{"formula": "Sr2Mg2Zn3", "sg": "C2/m, #12", "xc": "r2SCAN", "CIELAB lightness L*": 88, "CIE a*": 1, "yellowness (b*)": 4, "colour coordinate C* (CIELAB)": 4}
{"formula": "Ti4Mo3Ga", "sg": "Pmmm", "xc": "r2SCAN", "3d-projected electron count per Ti site in the occupied bands": 2.8, "occupied Ti 3d band centre relative to E_F [eV]": -1.52, "4d-projected electron count per Mo site in the occupied bands": 5.5, "occupied Mo 4d band centre relative to E_F [eV]": -1.70, "4s-projected electron count per Ga site in the occupied bands": 1.2, "occupied Ga 4s band centre relative to E_F [eV]": -6.80}
{"formula": "SrMnAl11", "sg": "C2/m, #12", "xc": "r2SCAN", "elastic shear modulus [GPa]": 43.0, "Young's modulus of elasticity [GPa]": 108, "transverse contraction ratio": 0.25, "D_calc [g cm⁻³]": 3.21, "bulk modulus (K) [GPa]": 70.6, "universal anisotropy": 0.42}
{"formula": "Ca2AgZn3", "sg": "Fmmm, #69", "xc": "r2SCAN", "d_NN(Zn–Zn) [angstrom]": 2.53, "NN Ag–Zn separation [angstrom]": 2.63, "NN Ca–Zn separation [angstrom]": 3.19, "NN Ca–Ag separation [angstrom]": 3.20}